We ran r2SCAN ΔSCF on an In atom (with a share of the trapped electrons; neighbours O at 2.09, 2.09, 2.14 and 2.63 Å; nearest metal In at 2.88 Å; 2.19 Å from the defect) at an O vacancy (charge 0; the missing O was bonded to 4 In; nearest metals In at 1.7 Å, In at 2.2 Å, In at 2.3 Å, In at 2.6 Å and In at 3.8 Å) in amorphous-phase In2O3 (remark: not checked against measurements; a learned potential made the glass; it may ionize in a larger cell; includes a lasting rearrangement of the glass) and found that its In 3d core-level binding energy shift relative to the In average in the defect-free film is -0.30 eV.
When an In atom (neighbours O at 2.12, 2.14, 2.15, 2.18, 2.30 and 2.33 Å; nearest metal Zn at 2.93 Å; 3.96 Å from the defect) at an O vacancy (charge +2; the missing O was bonded to 4 In; nearest metals In at 2.1 Å, In at 2.2 Å, In at 2.5 Å, In at 2.7 Å and In at 3.0 Å) in amorphous oxide with a metal composition of In:Ga:Zn = 10:1:1 is calculated with HSE06 ΔSCF on r2SCAN geometries (remark: not checked against measurements; a learned potential made the glass; includes a lasting rearrangement of the glass; without the cell's charged background, about 0.2 eV higher per unit of positive charge), the In 3d core-level binding energy shift relative to the In average in the defect-free film is -0.22 eV.